First-principles data

compound; symmetry; case; theory; remark; result
SiO2/Si0.75Ge0.25(110) interface with the Si0.75Ge0.25 strained to Si; -; Si dangling bond (backed by three Si, a centre of the Pb family) with added SH near the interface, 0.8 Å deep in Si0.75Ge0.25, measured from interface 2; HISS; "one site in one model; the site was built around H, so may be tight; a lower structure may be missing; not checked against measurements"; "dissociation energy into the defect plus a free SH radical (positive if bound), charge 0 conserved 1.85 eV; energy released on binding a free SH radical, E_F at the VBM of Si0.75Ge0.25 1.83 eV; binding energy of SH relative to the free radical (positive = bound), Fermi energy at the Si0.75Ge0.25 gap centre 1.85 eV; E_bind (> 0 for bound) with respect to free SH•, E_F at CBM(Si0.75Ge0.25) 1.85 eV"
CH3NCH* → CH3N* + CH* on the Al/Cu-terminated θ-CuAl2(101) surface; -; -; optB88-vdW//rev-vdW-DF2; "the same calculation in rev-vdW-DF2 missed its lab check; a lower path, on which other bonds change too, may exist"; forward activation barrier from the adsorbed reactant 1.59 eV
gas-phase ion-pair formation e⁻ + SbH(tBu)2 → SbH(tBu)⁻ + tBu⁺ + e⁻; -; -; ωB97M-V//ωB97X-D3(BJ); not checked against measurements; E_th (thermochemical, 0 K) 7.42 eV
ordered Sc0.125Al0.875N; Cm; interstitial Mo (Mo_i), ordered phase of the alloy; r2SCAN; -; nearest-neighbor Mo-N distance (charge state -3) 2.15 angstrom